r²SCAN run on MnNi8 (space group I4/mmm) finished: interband imaginary permittivity ε″ at 3 eV = 14, interband imaginary permittivity ε″ at 5 eV = 4.7
r2SCAN+rVV10 run on CeYO2Br2 (space group P4mm) finished: net magnetic moment μ = 0.0 μ_B/atom
r²SCAN run on SrAg2Ga3 (space group Cmcm) finished: V/N = 21 Å³ per atom
r²SCAN run on Zr2IrPt (space group Pmc21) finished: formation enthalpy = -1.1 eV/atom
r2SCAN+rVV10 run on PbTe (space group Cm) finished: electron DOS mass m_de = 0.48 m₀, conduction-band effective DOS at 300 K = 8.4e+18 cm⁻³, energy distance from the lowest conduction band to the next = 1.20 eV, effective hole mass = 0.52 m₀, density of states effective mass of holes = 1.8 m₀, 300 K effective density of valence-band states N_V = 6.1e+19 cm⁻³; vs measured: PbTe (halite, Fm-3m): hole mass 0.14 m_e (density-of-states)
r2SCAN+rVV10 run on TlZnInBr4 (space group P21/m) finished: V/N = 32 Å³ per atom
r²SCAN run on BaAu2As2 (space group P21/m) finished: main component V_zz of the EFG tensor at Ba = -1.23 ×10²¹ V/m², electric field gradient asymmetry η at the barium nucleus = 0.12, absolute value of the nuclear quadrupole coupling constant of barium = 7.03 MHz, position of the highest-frequency peak in the barium NQR spectrum = 3.52 MHz
r²SCAN run on Hf2NiGe2 (space group C2/m) finished: reflectivity at 450 nm = 44 %, reflectivity at 550 nm = 50 %, reflectivity at 633 nm = 50 %, reflectivity at 650 nm = 50 %